Simulation summary

## MgYIr2Ge2 in P-3m1
SevenNet-0 (machine-learned potential) results
G_VRH: 34.91 GPa
VRH Young's modulus: 96.09 GPa
C11: 209.0 GPa
C12: 121.9 GPa
C13: 86.66 GPa
C33: 171.5 GPa

## orthorhombic Pd1 Ta3 in Cmmm, no. 65
PET-OMat-S (machine-learned potential) results
G_VRH: 58.46 GPa
VRH Young's modulus: 159.3 GPa
Hill-averaged Poisson ratio: 0.362
polycrystalline P-wave velocity: 4.178 km s⁻¹
aggregate shear-wave velocity VS: 1.942 km s⁻¹
Debye characteristic temperature from elastic data: 251.3 K

## orthorhombic Au1 Bi1 Rb2 in Cmcm, no. 63
DFT-PBEsol results
G_VRH: 5.82 GPa
VRH Young's modulus: 15.38 GPa
Hill-averaged Poisson ratio: 0.322
polycrystalline P-wave velocity: 1.879 km s⁻¹
aggregate shear-wave velocity VS: 0.964 km s⁻¹

## trigonal F6 Sn1 Sr1 in P312, no. 149
WC results
G_VRH: 10.70 GPa
VRH Young's modulus: 28.42 GPa
C11: 30.30 GPa
C12: 20.03 GPa
C13: 27.71 GPa

## monoclinic Ag1 Se2 Y1 in C2, no. 5
PET-OMAD-S (machine-learned potential) results
G_VRH: 20.01 GPa
VRH Young's modulus: 54.06 GPa
Hill-averaged Poisson ratio: 0.351
polycrystalline P-wave velocity: 3.761 km s⁻¹
aggregate shear-wave velocity VS: 1.804 km s⁻¹
Debye characteristic temperature from elastic data: 209.5 K

## delafossite silver aluminium oxide in R-3m, no. 166, P = 6 GPa
DFT-PBEsol results
G_VRH: 64.81 GPa
VRH Young's modulus: 175.3 GPa
C11: 342.6 GPa
C12: 102.6 GPa
C13: 90.97 GPa

## orthorhombic Ge1 O4 Sn1 in Cmmm, no. 65
DFT-PBEsol results
G_VRH: 105.2 GPa
VRH Young's modulus: 270.4 GPa
Hill-averaged Poisson ratio: 0.286
polycrystalline P-wave velocity: 7.318 km s⁻¹
aggregate shear-wave velocity VS: 4.008 km s⁻¹

## rhombohedral Ga1 In1 S1 Se2 in R3m, no. 160
rVV10 results
G_VRH: 17.23 GPa
VRH Young's modulus: 44.60 GPa
C11: 86.46 GPa
C12: 29.77 GPa
C13: 15.65 GPa

## tetragonal Ca1 F4 Hg1 in P4/mmm, no. 123, (1+1) SL
PET-MAD-S 1.6 (machine-learned potential) results
G_VRH: 31.60 GPa
VRH Young's modulus: 85.14 GPa
Hill-averaged Poisson ratio: 0.347
polycrystalline P-wave velocity: 4.623 km s⁻¹
aggregate shear-wave velocity VS: 2.238 km s⁻¹
Debye characteristic temperature from elastic data: 311.5 K

## orthorhombic Ru1 Ta1 W4 in Cmm2, no. 35
MACE-MPA-0 (machine-learned potential) results
G_VRH: 112.3 GPa
VRH Young's modulus: 302.2 GPa
Hill-averaged Poisson ratio: 0.345
polycrystalline P-wave velocity: 5.201 km s⁻¹
aggregate shear-wave velocity VS: 2.531 km s⁻¹
Debye characteristic temperature from elastic data: 335.6 K

## Zn2GeTe4 in I-4
SevenNet-l3i5 (machine-learned potential) results
G_VRH: 17.31 GPa
VRH Young's modulus: 44.28 GPa
C11: 49.05 GPa
C12: 28.10 GPa
C13: 25.52 GPa
C33: 45.11 GPa

## tetragonal Cd3 Mg2 Se1 Te4 in I-4m2, no. 119
PET-OMat-S+D3(BJ) (machine-learned potential) results
G_VRH: 12.74 GPa
VRH Young's modulus: 34.61 GPa
C11: 61.89 GPa
C12: 25.88 GPa
C13: 35.71 GPa
C33: 47.68 GPa